Calculated properties

compound & symmetry & case & method & remark & result \\
\hline
rhombohedral Y$_2$LuAlO$_6$ & R$\bar{3}$, #148 & - & r2SCAN+D3(BJ)-ATM & - & effective mass of electrons 0.58 m_0 \\
tetragonal AlHfTaO$_6$ & P4$_2$nm, #102 & - & r2SCAN+D3(BJ)-ATM & - & static dielectric constant ε$_0$ 24.9 \\
hcp Fe & P6$_3$/mmc, #194 & +1.5% biaxial strain in (11$\bar{2}$0), no Poisson relaxation & HSE & - & electronic DOS in a window of about ±0.2 eV centered on the Fermi energy 0.831 states/eV per atom; avg. Fermi velocity v$_F$ 5.212 10⁵ m/s; strain-induced change in total energy 10.24 meV/atom; mean in-plane stress (negative in compression) 11.51 GPa \\
monoclinic Ni$_3$CuPt$_2$ & C2/m, #12 & - & AM05 & doubtful: it includes the strain energy of another functional's geometry & formation enthalpy 0.02 eV atom⁻¹ \\